First-principles data

monoclinic TiAg<sub>3</sub>F<sub>7</sub> (Cm, monoclinic)
functional: PBEsol
effective mass of electrons: 0.72 m₀

triclinic RuZr<sub>6</sub>C (P-1, triclinic)
functional: PBEsol
Debye temperature Θ<sub>D</sub> from the average sound velocity: 342.0 K

tetragonal Al<sub>3</sub>CoPt<sub>2</sub> (P4/mmm, tetragonal)
functional: PET-OMat-S (machine-learned potential)
G<sub>Hill</sub>: 47.52 GPa
E<sub>VRH</sub>: 131.0 GPa
C11: 206.0 GPa
C12: 160.2 GPa
C13: 167.3 GPa
C33: 217.2 GPa

hexagonal Ir<sub>6</sub>UGe<sub>6</sub> (P6/mmm, hexagonal)
functional: PBEsol
remark: not the ground state
V/N: 16 A^3/atom

FeRhAl2 (P4/mmm)
functional: WC
near-Fermi-level density of states (DOS, window half-width ≈ 0.2 eV): 0.674 states/eV per atom
avg. Fermi velocity v<sub>F</sub>: 3.217 10⁵ m/s
spin polarization around the Fermi energy: -48.60 %
maximum spin magnetic moment on a single atom: 0.379 μB

triclinic C<sub>3</sub>H<sub>20</sub>Cl<sub>2</sub>N<sub>2</sub>O<sub>5</sub>Pt (P-1, triclinic), at 0.5 GPa
functional: rVV10
lowest optical-branch frequency at the BZ center (negative for an imaginary mode): -143.2 cm-1

tetragonal Li<sub>2</sub>CsCl<sub>3</sub> (P-4m2, tetragonal)
functional: PBEsol
V/N: 25 A^3/atom

rhombohedral RhZnF<sub>6</sub> (R-3, rhombohedral)
functional: r2SCAN
V/N: 12 A^3/atom

tetragonal Ga<sub>6</sub>NiSr (P4/mmm, tetragonal)
functional: PBEsol
remark: without LO-TO splitting
ω<sub>max</sub>(Γ): 249 cm-1

hexagonal Ga<sub>6</sub>Al<sub>2</sub>Y (P6/mmm, hexagonal)
functional: r2SCAN
formation enthalpy: -0.1 eV atom⁻¹

orthorhombic HgCdS<sub>2</sub> (Pna2<sub>1</sub>, orthorhombic)
functional: Stillinger-Weber (force field)
V/N: 25 A^3/atom

InAl5As4Bi2 (P3m1)
functional: SCAN
near-Fermi-level density of states (DOS, window half-width ≈ 0.4 eV): 0.150 states/eV per atom

orthorhombic Ni<sub>5</sub>Co<sub>7</sub> (Pmm2, orthorhombic)
functional: r2SCAN
remark: doubtful: it includes the strain energy of another functional's geometry
formation enthalpy: 0.0 eV atom⁻¹

tetragonal Ni<sub>6</sub>Ti<sub>4</sub>ScMg (I4/mmm, tetragonal)
functional: r2SCAN
cell parameter a: 4.273 Å
unit-cell parameter c: 18.41 Å
mass per unit volume: 6.055 g/cm3
mean nearest-neighbor separation: 2.549 Å
shortest Ni–neighbor distance in the first coordination shell: 2.462 Å
longest Ni bond length in the first coordination shell: 3.022 Å

tetragonal Al<sub>5</sub>AgCu<sub>4</sub> (P4/mmm, tetragonal), +1.2% uniaxial strain along [110]
functional: r²SCAN+SOC
near-Fermi-level density of states (DOS, window half-width ≈ 0.2 eV): 0.284 states/eV per atom

PbGe4O9 (C2), +3.6% uniaxial strain along [100]
functional: LAK
remark: doubtful
harmonic mean of the directional hole effective masses: 2.954 m₀

Na2CdGeS4 (I-42m)
functional: HSE06
formation enthalpy: -0.8 eV atom⁻¹

tetragonal NiPtCo<sub>2</sub>N (P4/mmm, tetragonal), at 10 GPa
functional: PBEsol
V/N: 10 A^3/atom

rhombohedral RhCsS<sub>2</sub> (R-3m, rhombohedral)
functional: PET-OMat-S (machine-learned potential)
G<sub>Hill</sub>: 31.56 GPa
E<sub>VRH</sub>: 80.52 GPa
C11: 122.8 GPa
C12: 36.72 GPa
C13: 35.35 GPa
C33: 85.79 GPa

orthorhombic ZnHg<sub>3</sub>S<sub>2</sub>Se<sub>2</sub> (Cmm2, orthorhombic), -1% uniaxial strain along [100]
functional: r²SCANh
calculated smallest valence-to-conduction band gap at the same k-point: 0.587 eV

tetragonal Cu<sub>6</sub>CaAs<sub>2</sub> (P4/mmm, tetragonal)
functional: r2SCAN
near-Fermi-level density of states (DOS, window half-width ≈ 0.2 eV): 0.299 states/eV per atom

Co2VSi2 (I4/mmm)
functional: LDA
lowest optical-branch frequency at the BZ center (negative for an imaginary mode): 135.4 cm-1

C7H10NO5P (P-1)
functional: r²SCAN+D3(BJ)-ATM
remark: doubtful
harmonic mean of the directional hole effective masses: 2.783 m₀

rhombohedral CsSbTe<sub>2</sub> (R3m, rhombohedral)
functional: r2SCAN
V/N: 40 A^3/atom